Computed values

ZnMnGe (P4/nmm), fixed MgMnGe cell by DFT (PBEsol) -> lowest zone-centre optic mode frequency (negative when imaginary) 85.51 1/cm
C28H14O6 (P21/c), at 8 GPa by MVS -> reciprocal of the direction-averaged inverse hole effective mass 1.460 m0
LiPd2In (Fm-3m) by WC -> near-Fermi-level density of states (DOS, window half-width ≈ 0.2 eV) 0.425 states/eV per atom, average Fermi velocity 7.330 10⁵ m/s
ZnTi4In5 (P4/mmm) by DFT (PBEsol) -> calculated energy gap 0.00 eV
Pb2ZnTe3 (Immm) by DFT (PBEsol) -> near-Fermi-level density of states (DOS, window half-width ≈ 0.2 eV) 0.140 states/eV per atom
Ni2AuZn (I4/mmm), under biaxial strain of -0.75% in the (001) plane by TPSS (remark: doubtful: the average over energy may be far from the value at the Fermi level itself, and can even change the other way) -> near-Fermi-level density of states (DOS, window half-width ≈ 0.2 eV) 0.878 states/eV per atom
Ag2MgSnSe2Te2 (C2) by r2SCAN meta-GGA -> density ρ 5.281 g/cc, ⟨dNN⟩ 2.649 Å, lattice constant a 14.09 Å, cell length b 6.192 Å, unit cell dimension c 6.164 Å, β angle of the conventional unit cell 115.5 °
C10H10F6ClN2P (C2/m), applied [100]–[010] shear of +4.5% by PET-OMAD-S+D3(BJ) (machine-learned potential) -> energy difference ΔE with respect to the unstrained lattice -0.005 meV/atom, σ_shear 0.022 GPa